Calculated properties

revTPSS gives tetragonal Mo1 P1 [I4₁md] a DOS within ~0.2 eV of E_F of 0.600 states/eV per atom and an average band velocity magnitude at E_F of 4.018 10⁵ m/s.
PET-OMat-S (machine-learned potential) gives tetragonal Hf3 Rh6 Ti1 Y2 [I4mm] an average volume per atom of 18 Å3/atom.
MACE-MPA-0 (machine-learned potential) predicts that orthorhombic Fe2 Ni1 Pd3 Pt2 [Pmm2] has a lowest Γ-point phonon frequency excluding acoustic modes (imaginary reported as negative) of 69.54 1/cm.
DFT-HSE06 predicts that triclinic Co1 Ni1 Pd2 Sb8 [P1̄] (+0.75% biaxial strain in the (001) plane) has a calculated energy band gap of 0.0 eV.
DFT-r2SCAN gives hexagonal Al3 Ir1 Ta2 [P6₃/mmc] (at 16 GPa) a DOS within ~0.4 eV of E_F of 0.458 states/eV per atom.
DFT-PBEsol predicts that TiMoTaO6 [P-31c] has a max. atomic spin moment m_s of 2.044 μ_B.
DFT-r2SCAN gives monoclinic Cd2 S1 Se3 Te2 Zn4 [Cm] (-3% biaxial strain in the (001) plane, other dimensions held) (remark: doubtful: two programs disagree under PBEsol) an energy difference ΔE with respect to the unstrained lattice of 21.79 meV atom⁻¹.
DFT (LDA) gives trigonal Cl6 K1 Ni1 Rh1 [P3̄1m] a max. atomic spin moment m_s of 1.212 μ_B.
WC predicts that cubic Al1 Fe3 [Fm3̄m] (-1% biaxial strain in the (111) plane) has a DOS within ~0.2 eV of E_F of 0.829 states/eV per atom, an average band velocity magnitude at E_F of 2.585 10⁵ m/s, a spin polarization near the Fermi level of -43.68 % and a max. atomic spin moment m_s of 2.308 μ_B. Measurements on unstrained Al1 Fe3 (D03, Fm-3m) find an ordered moment of 1.46 μB (for Fe, Fe1 site).
DFT (LDA) gives tetragonal Fe3 Hf4 Mn1 [P4/mmm] (at 4 GPa) a calculated energy band gap of 0.0 eV.
HSE06+D3 gives hexagonal Ag1 C1 N1 [P6mm] an average volume per atom of 20 Å3/atom.
MACE-MPA-0 (machine-learned potential) predicts that PtPdSi2 [P21/m] (remark: without LO-TO splitting) has a highest Γ-point phonon frequency of 349 1/cm.